Simulation summary

crystal & space group & system & functional & remark & result & measured \\
\hline
Ni2H(11-20) surface & R-3m & 6.4 Å thick film & DFT (PBE) & - & distance between the top and bottom atomic planes of the slab 5.088 angstrom; shortest interatomic distance d_min 1.731 angstrom & - \\
Au2AgSn & P-6m2 & - & PET-OMAD-S (machine-learned potential) & - & formation energy from the elements 0.0 eV per atom & - \\
HfNbSe4 & - & two-dimensional structure & WC & - & DOS near EF (about ±0.4 eV) 0.432 states/eV per atom & - \\
PbGeSi4 & P3m1 & - & CHGNet 0.3.0 (machine-learned potential) & doubtful: it relaxed to a cell whose proportions differ from the given one's by over 8% & V/N 24 Å^3/atom & - \\
Ti3C2F & P-4m2 & - & DFT (PBEsol) & - & DOS near EF (about ±0.4 eV) 0.757 states/eV per atom & - \\
Al2InB3SbAs5 & Cm & - & DFT (r2SCAN) & - & ρ 4.870 g/cm^3; average nearest-neighbour interatomic distance 2.210 angstrom; lattice parameter a 6.566 angstrom; cell length b 11.39 angstrom; c 6.726 angstrom; β angle of the conventional unit cell 108.9 degrees & - \\
α-quartz SiO2(0001) surface & P3221 & 9.1 Å thick film & DFT (PBE) & - & ionization potential 8.4 eV & SiO2 (amorphous): ionisation energy 9.4 eV \\
MnW3Co2Ni2 & Fmm2 & - & DFT (LDA) & - & ρ 14.63 g/cm^3; average nearest-neighbour interatomic distance 2.471 angstrom; lattice parameter a 5.121 angstrom; cell length b 7.308 angstrom; c 10.21 angstrom; average distance d_avg from Mn to the 12 nearest atoms 2.535 angstrom & - \\